Calculated properties

CaCr2P2 (space group I4/mmm)
functional: r2SCAN
log moment slope with log volume: 0.70
hydrostatic bulk modulus: 64.3 GPa

SrNb2S4 (space group Pbcm)
functional: r2SCAN
electron density of states mass: 1.7 m_e
effective density of conduction states at 300 K: 5.5e+19 per cm³
distance to the next conduction band: 0.00 eV
hole mass: 0.60 m_e
hole density of states mass: 0.61 m_e
effective density of valence states at 300 K: 1.2e+19 per cm³

Ti3Au2Ga (space group P4/mmm)
functional: r2SCAN
theoretical band gap: 0.00 eV

SrV(BO3)2 (space group P-1)
functional: r2SCAN+U
elastic constant (C24): 23.8 GPa
elastic constant (C25): -17.1 GPa
elastic constant (C26): -0.3 GPa
elastic constant (C34): -1.2 GPa
elastic constant (C35): -0.4 GPa
elastic constant (C36): -2.6 GPa